Calculated properties

formula  space group  case  theory  remark  isotropic ¹⁷⁷Hf hyperfine coupling a [MHz]  axial ¹⁷⁷Hf hyperfine coupling b (A∥ = a + 2b) [MHz]
monoclinic HfO2  P21/c  F on O's site next to La on Hf's site, charge +1, spin 1/2, on the O site with 3 Hf at a mean 2.08 Å, about C1 symmetry, nucleus: Hf with 7 O at 2.01 to 2.32 Å, 2.11 Å from the atom with the most spin  PBEsol on HSE06 geometries  the isotropic part lacks core polarization  -15.6  1.45
HfZrO4 (HZO)  Pc  Ta_Hf-Y_Zr, polar orthorhombic phase, Hf and Zr in alternate (001) planes, charge +1, spin 1/2, about C1 symmetry, nucleus: Hf with 7 O at 2.05 to 2.21 Å, 2.16 Å from the atom with the most spin  HSE06  a lower, rearranged state exists; the isotropic part lacks core polarization  -20.6  0.69